C4 Hf1 Nb1 Ti2 [#99] by PBEsol -> formation energy -0.86 eV atom⁻¹
Al2 As5 Ga2 In1 [#8] by PET-OMAD-S (machine-learned potential) -> formation energy -0.33 eV atom⁻¹
LiBiOSe [P4/nmm], -0.75% biaxial strain in the (001) plane by r2SCAN -> cell volume per atom 17.6 Å^3/atom
Cu2 Hg1 S4 Si1 [#7], under +3% shear between [001] and [010] by HSE06 (remark: without LO-TO splitting) -> top zone-centre optical mode 526 cm^-1
Cd1 In1 Sb1 Se1 [#160] by PET-OMAD-S (machine-learned potential) -> elastic stiffness coefficient c44 16.83 GPa, Voigt-Reuss-Hill Poisson ratio ν_VRH 0.309, polycrystalline longitudinal elastic wave velocity vl 3.506 km/s, transverse sound velocity vt of the polycrystalline aggregate 1.843 km/s, elastic Debye temperature θD 194.3 K
Co1 Fe2 Ge1 [#123], (100) in-plane biaxial strain of +0.5% by PBEsol -> density of states within about 0.2 eV of the Fermi energy 0.866 states/eV per atom, average electron speed at the Fermi level 1.886 10⁵ m/s, spin polarization near EF -58.88 %, largest atomic spin magnetic moment 2.276 μB, strain energy 0.128 meV atom⁻¹, mean in-plane stress σ∥ (positive = tensile) 0.447 GPa
Al2 B1 Pt6 [#225] by PET-MAD-S 1.6 (machine-learned potential) (remark: without LO-TO splitting) -> top zone-centre optical mode 687 cm^-1
C2 Mn3 Sn2 V1 [#156] by PET-OMat-S (machine-learned potential) -> cell volume per atom 12.9 Å^3/atom
CdZn3O4 [P-43m] by PBEsol -> formation energy -1.33 eV atom⁻¹
Al4 Au1 Rh3 [#123] by HSE06 -> density of states within about 0.2 eV of the Fermi energy 0.191 states/eV per atom
F6 N1 O2 Pt1 [#65], at a pressure of 6 GPa by r2SCAN+D3(BJ) -> a-axis length 6.156 angstrom, b lattice parameter 6.645 angstrom, c 5.360 angstrom, crystal density 5.379 g/cm³, average nearest-neighbor distance ⟨dNN⟩ 1.652 angstrom, min. F–1NN distance 1.874 angstrom
N4 Ru1 W3 [#156] by MGGAC -> density of states within about 0.2 eV of the Fermi energy 0.582 states/eV per atom
Mg3Sc2 [R-3m] by r2SCAN -> crystal density 2.277 g/cm³, average nearest-neighbor distance ⟨dNN⟩ 3.210 angstrom, a-axis length 3.220 angstrom, c 39.67 angstrom, average distance from the Sc site to its 12 nearest neighbors 3.228 angstrom
Ge1 La2 Ru1 [#38] by r2SCAN -> calculated band gap 0.00 eV
Mo2 Nb1 Ta1 [#123] by SevenNet-l3i5 (machine-learned potential) -> Voigt–Reuss–Hill shear modulus 48.36 GPa, polycrystalline Young's modulus (Hill) 135.4 GPa, elastic stiffness coefficient c11 291.9 GPa, elastic stiffness coefficient c12 194.2 GPa, elastic stiffness coefficient c13 193.3 GPa, elastic stiffness coefficient c33 290.5 GPa
SrThBr6 [R-3] by PET-MAD-S 1.6 (machine-learned potential) -> elastic stiffness coefficient c44 12.46 GPa, Voigt-Reuss-Hill Poisson ratio ν_VRH 0.215, polycrystalline longitudinal elastic wave velocity vl 2.275 km/s, transverse sound velocity vt of the polycrystalline aggregate 1.371 km/s, elastic Debye temperature θD 134.3 K
BaCaSr4In2O2 [I4/mmm], +3.38% shear strain between [001] and [100] by r2SCAN -> lowest optical phonon frequency at Γ (imaginary shown as negative) 20.02 cm^-1
Hg2 S3 Te2 Zn3 [#160] by HSE06 (remark: doubtful: it includes the strain energy of another functional's geometry) -> formation energy -0.52 eV atom⁻¹
SrCu2GeSi [I4mm] by PBEsol -> lowest optical phonon frequency at Γ (imaginary shown as negative) 74.36 cm^-1, ρph(300 K) in the ab plane 12.34 μΩ-cm, c-axis ρe-ph at room temperature 7.284 μΩ-cm, electron-phonon coupling constant λ 0.292, electron mean free path at room temperature 12.78 nm
Sc2YAlN4 [P3m1] by r2SCAN -> calculated min. direct gap 2.245 eV
Au1 Ca2 Pd1 [#123] by PBEsol -> formation energy -0.69 eV atom⁻¹
InAl2NP2 [Imm2], +3% biaxial strain in the (001) plane by PBE0-1/3 -> calculated min. direct gap 2.948 eV
Mg2La2Pd [I4/mmm] by HSE06 -> calculated band gap 0.00 eV
Mo2 N3 Zr1 [#129] by PET-OMat-S (machine-learned potential) -> cell volume per atom 10.7 Å^3/atom